DFT results

We ran vdW-DF2 on EtSH adsorbed on bare Rh(111) (coverage 1.01 per nm², intact) (remark: at best metastable, as a reacted form is lower in r2SCAN+rVV10) and found that its closest bonding distance of adsorbate S to surface Rh is 2.37 Å.